Calculated properties

hexagonal FePt6V2 [P-62m], (10-10) face, 12.7 Å slab by PBEsol+DMFT (remark: not the ground state) -> largest lasting moment of a d shell in the paramagnet 2.687 μB, largest instantaneous moment of a d shell 2.877 μB
TaSn [P213], (001) surface, 5.4 Å film by HSE06 -> calculated band gap 0.00 eV
SC16 gallium arsenide, (001) face, 10.4 Å slab by LDA (remark: doubtful: it includes the strain energy of another functional's geometry) -> surface energy 0.62 J/m2; vs experiment: GaAs (F-43m): surface energy 0.76 J/m² (single crystal, (110) face, double cantilever beam)
monoclinic Ag2Pd3Sn [P2/m], (001) face, 6.9 Å slab by rev-vdW-DF2 -> work function 4.77 eV
tetragonal BaIrRhSn2 [I-4m2] by rMS-RPBEl -> calculated band gap 0.00 eV
tetragonal HfRuSc4 [P4/mmm], Y dopant on a Sc site (YSc) (13-fold site), substituted fraction x = 1/16 by r²SCAN -> lattice constant a 3.246 Å, lattice constant c 12.66 Å, mean distance from the doped site to its 13 nearest neighbours 3.193 Å, change in volume per atom 1.483 %
rhombohedral Co2Fe2Ni [R3m] by HSE06 -> density of states within about 0.2 eV of the Fermi level 0.481 states/eV per atom, spin polarisation near the Fermi level -58.26 %, largest spin moment on one atom 3.176 μB
AgBSe2, Al dopant on a B site (AlB) in a sheet, substituted fraction x = 1/8 by HSE06 -> substitution energy -1.80 eV
tetragonal AlGa2In2Sb5 [I-4m2] by PET-OMat-S+D3(BJ) (machine-learned potential) (remark: without LO-TO splitting) -> top optical phonon 317 cm-1
trigonal Al6As5N [P31m] by SG4 -> hole mass (harmonic mean over directions) 0.297 m_e, median energy of the optical transitions 4.202 eV, energy of mixing from AlN and AlAs in the P63mc structure 85.95 meV/atom
orthorhombic AlGeSc [Cmcm], (010) face, 19.6 Å slab by r²SCAN -> work function 2.89 eV
triclinic AgCr2H4O10Sc [P-1], neutral O vacancy (VO) (site 3 of 5), calculated in a cell of 36 atoms by HLE17 (remark: doubtful: differences from other cells or methods may come from unequal k-meshes, smearings or other settings) -> largest spin moment on one atom 1.266 μB
monoclinic CaLa2Se4 [P2/m], neutral Ca on the La site (CaLa) (site 1 of 2), calculated in a cell of 28 atoms by r²SCAN -> mean outward shift of the defect site's first shell of neighbours -0.043 Å, largest shift of a host atom 0.049 Å
trigonal Al2C2Cr3Ta [P3m1], neutral C vacancy (VC) (next to 3 Cr and 3 Ta), calculated in a cell of 32 atoms by r²SCAN -> density of states within about 0.4 eV of the Fermi level 0.618 states/eV per atom
ZnIn2S4, Cd substituting for In (4-fold site) in a sheet, 1 in 8 by HSE06 (remark: doubtful: a missing or small moment may come from starting with too little spin, or none) -> calculated widest gap near the Fermi level 1.757 eV, net spin moment of the cell 0.000 μB, largest spin moment on one atom 0.000 μB
monoclinic barium orthotitanate [P21/c], Lu dopant on a Ba site (LuBa) (8-fold site), substituted fraction x = 1/8 by r²SCAN -> substitution energy 0.49 eV
Hf3NbC2Si2 [P3m1] by TM (remark: doubtful: it includes the strain energy of another functional's geometry) -> energy of formation -0.85 eV/atom
cubic RhSc2Zn [Fm-3m], (110) face, 11.5 Å slab by rMS-RPBEl (remark: doubtful) -> density of states within about 0.2 eV of the Fermi level 0.684 states/eV per atom
trigonal As2O6Ra [P-31m] by HSE06 -> energy of formation -1.77 eV/atom
In5AlNP5 [P1], O substituting for N, 1 in 4 by PBEsol+D3 (remark: doubtful: it includes the strain energy of another functional's geometry) -> substitution energy -2.07 eV
Cs2MgSi [Cmcm] by PET-OMat-S (machine-learned potential) -> volume 42.9 Å³/atom
Ba2In6Sn [P-3m1] by PBEsol -> density of states within about 0.2 eV of the Fermi level 0.546 states/eV per atom
tetragonal Ir2VZn [P4/mmm], Cu dopant on a Zn site (Cu(Zn)), substituted fraction x = 1/8 by PBEsol -> density of states within about 0.4 eV of the Fermi level 0.766 states/eV per atom
cubic BiIrSc [F-43m] by LDA -> volume 21.5 Å³/atom